PBEsol run on Nb-Mo compound Nb₅Mo (P4/mmm), (110) face, 4.6 Å film finished: surface formation energy = 2.49 J/m²
HSEsol run on Pt-Ag compound PtAg (R3̄m), (101̄1) face, 9.6 Å film (remark: doubtful: it includes the strain energy of another functional's geometry) finished: surface formation energy = 1.49 J/m²
PBEsol run on BaPdAlSi₂ (barium palladium aluminum silicide) (I4̄m2), (100) face, 4.3 Å film finished: surface formation energy = 0.95 J/m²
r²SCAN+SOC run on Sc2RuBi (P4/mmm), (110) surface, 9.2 Å film finished: surface formation energy = 1.17 J/m²
r2SCAN run on Ba2Cu2Cd2S5 (C2/m), (100) surface, 13.2 Å film finished: surface formation energy = 0.53 J/m²
TM run on MgMo₂Si₂ (magnesium molybdenum silicide) (P4/mbm), (100) face, 6.6 Å film (remark: doubtful: it includes the strain energy of another functional's geometry) finished: surface formation energy = 2.85 J/m²
PET-OMat-S (machine-learned potential) run on Ca-Hf-Ir compound Ca₂HfIr₃ (P6₃/mmc), (101̄0) face, 14.7 Å film finished: surface formation energy = 1.22 J/m²
r²SCAN+D4+SOC run on Au-Ag-Zn compound Au₆Ag₂Zn₃ (C2/m), (001) face, 10.3 Å film finished: surface formation energy = 1.49 J/m²
PBEsol run on Rh-Pt-Al compound RhPt₂Al₄ (R3̄m), (0001) face, 13.7 Å film finished: surface formation energy = 1.55 J/m²
r2SCAN run on NiCd3 (Pm-3m), (111) surface, 4.7 Å film finished: surface formation energy = 0.68 J/m²
GAM run on Fe3Pt2Ni (C2/m), (100) surface, 19.2 Å film (remark: doubtful: it includes the strain energy of another functional's geometry) finished: surface formation energy = 1.36 J/m²
PET-OMat-S (machine-learned potential) run on Cr-Rh compound CrRh₃ (Pm3̄m), (311) face, 5.6 Å film finished: surface formation energy = 2.57 J/m²